m-HfO2 (010) slab in vacuum (P21/c, 6 cation layers), with 1 × (O replaced by 2 F) on each face per 26 Å² cell / PBEsol on r2SCAN+rVV10 geometries (remark: not checked against measurements) / surface energy γ (mean of both faces, relative to the crystal and free HF and H2O at 0 K) 0.31 J/m2 / relative energy ΔE with the bulk m-phase (P21/c) and isolated HF and H2O at 0 K as reference states 83.8 meV per cation / E(products) − E(reactants) per O replaced by 2 F when the clean slab reacts with HF and liberates H2O -1.928 eV / size of the vacuum-level shift from one face to the other 0.00 eV
tungsten silicide (WSi2), (2 1 -1) surface, C11b structure, unreconstructed, vicinal to (110), lowest-energy edge termination in PBEsol at midway chemical potentials, whose least coordinated atom is Si with 5 neighbours, stoichiometric / PBEsol (remark: not checked against measurements) / surface energy γ 2.63 J/m2
unsupported (100) thin film of β-phase (C2/m) Ga2O3 with a thickness of 6 cation layers, indexed on a 12.2 × 3.0 × 5.8 Å cell, at +2% biaxial strain, bare / r2SCAN+rVV10 (remark: not checked against measurements) / surface energy γ (mean of both faces, relative to the equally strained crystal) 0.97 J/m2 / energy relative to the bulk β (C2/m) phase without strain 202.3 meV per cation / energy of the equally strained crystal that it was cut from relative to the bulk β (C2/m) phase without strain 17.1 meV per cation / size of the vacuum-level shift from one face to the other 0.00 eV
nickel silicide (Ni2Si) [Pnma, No. 62], (101) surface plane, outer planes as cut: Ni/Ni/Si/Ni at depths of 0.0/0.9/1.1/1.4 Å, axes: 5.0 × 3.7 × 7.0 Å / r2SCAN+rVV10//rev-vdW-DF2 (remark: not checked against measurements) / surface energy γ (at mid-range chemical potentials) 2.81 J/m2
unsupported 5-cation-layer ZrO2 (101) slab cleaved from the tetragonal P42/nmc phase, indexed on a 3.6 × 3.6 × 5.2 Å cell, with 1 HF taken up on each face per 45 Å² cell / PBEsol on r2SCAN+rVV10 geometries (remark: not checked against measurements) / surface energy γ (mean of both faces, relative to the crystal and free HF at 0 K) 0.43 J/m2 / relative energy ΔE taking the bulk m-phase (P21/c) and isolated HF at 0 K as zero 200.7 meV per cation / parent bulk phase energy with the monoclinic (P21/c) bulk set to zero 78.7 meV per cation / energy of adsorption on the initially bare film, per HF (negative when energetically favoured) -2.160 eV
free-standing (112)-oriented anatase TiO2 film (I41/amd, 6 cation layers thick), with 4 H2O taken up on each face per 29 Å² cell / PBEsol on r2SCAN+rVV10 geometries (remark: the same calculation in r2SCAN+rVV10 missed its lab check) / surface energy γ (mean of both faces, relative to the crystal and free H2O at 0 K) -1.02 J/m2 / energy of adsorption on the initially bare film, per H2O (negative when energetically favoured) -0.864 eV
unsupported (110) nanosheet of 7 cation layers taken from cubic rock-salt MgO (Fm-3m), bare / LDA on r2SCAN+rVV10 geometries (remark: not checked against measurements) / surface energy γ (mean of both faces) 2.55 J/m2 / energy relative to the bulk rock salt (Fm-3m) phase 563.9 meV per cation / size of the vacuum-level shift from one face to the other 0.00 eV
Ru-Al compound RuAl [Pm-3m, No. 221], (100) surface plane, outer planes as cut: Ru/Al/Ru/Al at depths of 0.0/1.5/3.0/4.5 Å / RPBE//rev-vdW-DF2 (remark: not checked against measurements) / surface energy γ (at mid-range chemical potentials) 3.37 J/m2
slab model of the orthorhombic Pbcn Hf0.5Zr0.5O2 (011) surface (free-standing, 3 cation layers), indexed on a 4.9 × 5.7 × 5.2 Å cell, Hf and Zr in alternate planes, bare / LDA on r2SCAN+rVV10 geometries (remark: not checked against measurements; it may have no barrier to the lower form; only metastable) / surface energy γ (mean of both faces) 1.95 J/m2 / total energy relative to the bulk m-phase (P21/c) 1746.6 meV per cation / size of the vacuum-level shift from one face to the other 0.41 eV
Ta [Im-3m], (3 3 -2) surface, unreconstructed, vicinal to (110) / PBEsol (remark: not checked against measurements) / surface energy γ 2.93 J/m2
a free-standing (100) film of 12 cation layers cut from rock salt (Fm-3m) AlN, bare / LDA on r2SCAN+rVV10 geometries (remark: not checked against measurements) / surface energy γ (mean of both faces) 1.71 J/m2 / formation energy E_f with respect to bulk wurtzite (P63mc) 332.3 meV per cation / energy of the crystal that it was cut from relative to the bulk wurtzite (P63mc) phase 188.1 meV per cation / size of the vacuum-level shift from one face to the other 0.00 eV
free-standing (0001) film of 8 cation layers cut from layered hexagonal (P63/mmc) GaN, indexed on a 3.3 × 3.3 × 4.7 Å cell, bare / one-shot HSE06 on r2SCAN+rVV10 orbitals and geometries (remark: not checked against measurements) / surface energy γ (mean of both faces) 0.32 J/m2 / formation energy E_f with respect to bulk wurtzite (P63mc) 541.9 meV per cation / energy of the crystal that it was cut from relative to the bulk wurtzite (P63mc) phase 494.8 meV per cation